DFT results

With RPBE on rescaled r²SCAN geometries, we obtain for a single O atom inserted into amorphous TaC (ZPE-uncorrected, 1.95, 1.96 and 1.99 Å from nearby tantalum atoms, at the highest TS of one cell's lowest-barrier percolating path) (remark: not checked against measurements; for H in metallic glasses such barriers are mostly above the measured ones; a learned potential made the glass) an activation energy for permeation per atom relative to triplet O2 gas of 0.35 eV. With PBEsol on rescaled r²SCAN geometries, we obtain for an extra O atom in amorphous Ru50Ta50 (in one cell, at the highest saddle of the easiest endless path, with nearby atoms Ta 2.01, Ta 2.05, Ru 2.11, Ru 2.29 Å away, without zero-point energy) (remark: not checked against measurements; for H in metallic glasses such barriers are mostly above the measured ones; a learned potential made the glass) an activation energy for permeation per atom relative to triplet O2 gas of -1.49 eV and a diffusion energy barrier of 1.73 eV.